DFT results

r2SCAN+rVV10 run on Ga₀.₇₅Sc₀.₂₅N:Gd (8.33 cat%), layered hexagonal structure with the layers fixed flat, 0 GPa, Ga₃₂Sc₁₂Gd₄N₄₈ quasirandom supercell, single configuration (remark: not checked against measurements) finished: E − E_wz = 229.7 meV per formula unit
LDA run on ZnO:Mg (4.17 cat%), layered hexagonal structure with the layers fixed flat, 0 GPa, Zn₄₆Mg₂O₄₈ quasirandom supercell, single configuration (remark: not checked against measurements) finished: E − E_wz = 115.6 meV per formula unit
HSE06 on r2SCAN+rVV10 geometries run on planar-constrained hexagonal h-AlN with 16.7% of the cations replaced by Mg and 8.33% by V, 0 GPa, Al₃₆Mg₈V₄N₄₈ quasirandom supercell, single configuration (remark: not checked against measurements) finished: E − E_wz = 148.8 meV per formula unit
HSE06 on r2SCAN+rVV10 geometries run on ZnO:Sr (16.7 cat%), layered hexagonal structure with the layers fixed flat, 0 GPa, Zn₄₀Sr₈O₄₈ quasirandom supercell, single configuration (remark: not checked against measurements) finished: E − E_wz = 148.1 meV per formula unit
r2SCAN run on rs-Al₀.₆₇Sc₀.₃₃N with 8.33 cation% Mg and 8.33 cation% Ti, 0 GPa, Al₂₄Sc₁₆Ti₄Mg₄N₄₈ quasirandom supercell, single configuration (remark: the same calculation in r2SCAN+rVV10 missed its lab check) finished: E − E_wz = 46.4 meV per formula unit
r2SCAN run on zinc blende ZnO with uncompensated vacancies on 4.17% of the O sites, stress-free, Zn48O46 cell (remark: not checked against measurements) finished: E − E_wz = 18.0 meV per formula unit
r2SCAN+rVV10 run on rock salt ZnO with Sr on 25% of the cation sites, stress-free, one quasi-random Zn36Sr12O48 cell (remark: this method missed its lab check) finished: E − E_wz = 124.2 meV per formula unit
r2SCAN+rVV10 run on planar-constrained hexagonal h-ZnO with 25% of the cations replaced by Na and 25% by Ga, 0 GPa, Zn₂₄Na₁₂Ga₁₂O₄₈ quasirandom supercell, single configuration (remark: not checked against measurements) finished: E − E_wz = 41.5 meV per formula unit
r2SCAN+rVV10 run on zinc blende AlN with Zn on 12.5% of the cation sites and Hf on 12.5% of the cation sites, stress-free, one quasi-random Al36Zn6Hf6N48 cell (remark: not checked against measurements) finished: E − E_wz = 27.8 meV per formula unit
r2SCAN run on AlN:B (4.17 cat%), layered hexagonal structure with the layers fixed flat, 0 GPa, Al₄₆B₂N₄₈ quasirandom supercell, single configuration (remark: not checked against measurements) finished: E − E_wz = 264.4 meV per formula unit
r2SCAN+rVV10 run on planar-constrained hexagonal h-GaN with 4.17% of the cations replaced by Zn and 2.08% by Nb, 0 GPa, Ga₄₅Zn₂NbN₄₈ quasirandom supercell, single configuration (remark: not checked against measurements) finished: E − E_wz = 442.1 meV per formula unit
PBEsol run on AlN:In (16.7 cat%), layered hexagonal structure with the layers fixed flat, 0 GPa, Al₄₀In₈N₄₈ quasirandom supercell, single configuration (remark: not checked against measurements) finished: E − E_wz = 279.3 meV per formula unit
HSE06 on r2SCAN+rVV10 geometries run on zinc blende ZnO with Cd on 25% of the cation sites, stress-free, one quasi-random Zn36Cd12O48 cell (remark: not checked against measurements) finished: E − E_wz = 26.5 meV per formula unit
r2SCAN+rVV10 run on AlN:Gd (4.17 cat%), layered hexagonal structure with the layers fixed flat, 0 GPa, Al₄₆Gd₂N₄₈ quasirandom supercell, single configuration (remark: not checked against measurements) finished: E − E_wz = 233.7 meV per formula unit
PBEsol run on aluminum-doped Ga₀.₇₅Sc₀.₂₅N, rocksalt phase, doping level 33.3% of cation sites, 0 GPa, Ga₂₀Al₁₆Sc₁₂N₄₈ quasirandom supercell, single configuration (remark: the same calculation in r2SCAN+rVV10 missed its lab check) finished: E − E_wz = 297.2 meV per formula unit
HSE06 on r2SCAN+rVV10 geometries run on rock salt Ga0.75Sc0.25N with B on 4.17% of the cation sites, stress-free, one quasi-random Ga34Sc12B2N48 cell (remark: the same calculation in r2SCAN+rVV10 missed its lab check) finished: E − E_wz = 505.3 meV per formula unit